Simulation summary

With r²SCAN, we obtain for Ti on In's site in ZnInGaO4 [R3m] a Bader charge of the Ti atom (defect charge +1) of 2.39 e.
With r2SCAN+rVV10, we obtain for a top Ti atom (originally bonded to 5 O) carrying 1 OCH3 (the surface has 1 H on its O atoms) on clean anatase TiO2 (101) slab (surface area of 1.55 nm² per cell) a Bader charge of the Ti atom of 2.36 e, a total Bader charge of the ligands of -0.44 e, an outward displacement of the Ti atom of 0.42 Å, a length of the Ti atom's shortest bond to the surface of 1.97 Å and a number of the Ti atom's remaining bonds to the surface of 5.
With r²SCAN, we obtain for titanium at an interstitial site in corundum-type Ga2O3 (remark: the guest may have taken a host atom's site) a Bader charge of the Ti atom (defect charge +4) of 2.36 e.
With r²SCAN, we obtain for titanium at an interstitial site in ferroelectric orthorhombic ZrO2 a Bader charge of the Ti atom (defect charge +4) of 2.25 e, a Bader charge of the Ti atom (defect charge +3) of 1.97 e, a Bader charge of the Ti atom (defect charge +2) of 1.68 e, a Bader charge of the Ti atom (defect charge +1) of 1.48 e and a Bader charge of the Ti atom (defect charge 0) of 1.26 e.
Calculations on a titanium dopant on an indium site in cubic indium aluminum arsenide In3AlAs4 [P-43m] (ordered alloy) with r2SCAN+rVV10 yield a Bader charge of the Ti atom (defect charge +1) of 1.57 e and a Bader charge of the Ti atom (defect charge 0) of 1.46 e.
With r²SCAN, we obtain for Ti on Al's site in zinc-blende AlAs [F-43m] a Bader charge of the Ti atom (defect charge +1) of 1.57 e, a Bader charge of the Ti atom (defect charge 0) of 1.47 e and a Bader charge of the Ti atom (defect charge -1) of 1.27 e.
Calculations on titanium at an interstitial site in cubic BN with r²SCAN yield a Bader charge of the Ti atom (defect charge +4) of 1.96 e, a Bader charge of the Ti atom (defect charge +2) of 1.32 e, a Bader charge of the Ti atom (defect charge 0) of 1.24 e and a Bader charge of the Ti atom (defect charge -1) of 1.09 e.
With r²SCAN, we obtain for Ti on Zr's site in HfZrO4 [Cmmm] a Bader charge of the Ti atom (defect charge +2) of 2.35 e, a Bader charge of the Ti atom (defect charge 0) of 2.40 e, a Bader charge of the Ti atom (defect charge -1) of 2.07 e and a Bader charge of the Ti atom (defect charge -2) of 1.75 e.